Calculated properties

Ir(111) under a methylated silica monolayer that faces it with 4 metal-bound oxygens per Si8O12 cell (model low-k dielectric) was studied in RPBE+D4 (remark: not checked against measurements; an idealized interface; its dispersion energy is unsure), where its energy gained as the hydroxylated monolayer bonds to the metal and releases H2 (positive if favorable) equals 0.067 J/m². Mo(110) under a methylated silica monolayer that faces it with 4 metal-bound oxygens per Si8O12 cell (model low-k dielectric) was studied in RPBE+D4 (remark: not checked against measurements; an idealized interface; its dispersion energy is unsure), where its energy gained as the hydroxylated monolayer bonds to the metal and releases H2 (positive if favorable) equals 1.26 J/m².